First-principles data

hydrogen-passivated (2×1) reconstruction of the silicon (001) surface, outside the reaction site, reaction SiH3Cl(g) → SiH2Cl* + H* (dissociative adsorption) at the two atoms of one dimer (bare Si and bare Si), surface supercell of 2.36 nm² by r2SCAN+rVV10 (remark: not checked against measurements) → reactant adsorption energy (negative if bound) -0.42 eV, reaction energy from separated reactants to product -2.44 eV
hydroxylated α-cristobalite SiO₂(101) with 4.9 single silanols per nm², reaction O-SiMe3* + H → O-SiMe2* + CH4 (ligand's removal by a hydrogen atom; following O-H* + SiMe3(NMe2) → O-SiMe3* + HNMe2; the grafted Si is bonded to one O of the surface), surface supercell of 1.63 nm² by RPBE//r2SCAN+rVV10 (remark: not checked against measurements) → reactant adsorption energy (negative if bound) 0.01 eV, E(separated products) − E(separated reactants) -0.99 eV, reaction energy to the adsorbed product state, referenced to the separated reactants, before desorption -0.86 eV, energy cost of desorbing the gaseous product from the surface -0.13 eV